DFT results

B2 cobalt monoaluminide
functional: r2SCAN
N(E) within ~0.2 eV of E_F: 0.346 states/eV per atom
⟨v_F⟩: 2.979 10⁵ m/s
free-carrier plasma energy averaged over all directions: 3.842 eV
direction-averaged ρλ: 19.25 10⁻¹⁶ Ω m²

monoclinic SnTiMoTe6 (space group Cm, no. 8), -1% equibiaxial strain in (001)
functional: LDA
N(E) within ~0.2 eV of E_F: 0.503 states/eV per atom

monoclinic ordered Hf1.5Zr0.5CN (space group C2/m, no. 12), +2.4% (001) biaxial strain, out-of-plane dimension fixed
functional: PBE
N(E) within ~0.2 eV of E_F: 0.246 states/eV per atom
⟨σ_∥⟩ (tension positive): 12.98 GPa

cubic TaWMoRu (space group F-43m, no. 216), +2% equibiaxial strain in (001)
functional: AM05
N(E) within ~0.2 eV of E_F: 0.787 states/eV per atom
⟨v_F⟩: 3.769 10⁵ m/s
strain energy per atom: 18.59 meV atom⁻¹
⟨σ_∥⟩ (tension positive): 9.575 GPa

monoclinic Ti3Nb2Ru5 (space group P2/m, no. 10), ε_[100] = -0.8%, uniaxial
functional: SCAN
N(E) within ~0.2 eV of E_F: 0.623 states/eV per atom

orthorhombic MnCoPdNi (space group Pmm2, no. 25), +2.25% equibiaxial strain in (100)
functional: PBE
N(E) within ~0.2 eV of E_F: 0.768 states/eV per atom
⟨v_F⟩: 3.018 10⁵ m/s
spin polarization near the Fermi level: -49.60 %
maximum site-projected spin moment: 3.438 μ_B

trigonal AlB3N2P2 (space group P3m1, no. 156), +2.4% equibiaxial strain in (0001)
functional: r2SCAN
N(E) within ~0.2 eV of E_F: 0.173 states/eV per atom

hexagonal Mg2ReB6 (space group P6/mmm, no. 191)
functional: PBEsol
remark: doubtful
N(E) within ~0.2 eV of E_F: 0.314 states/eV per atom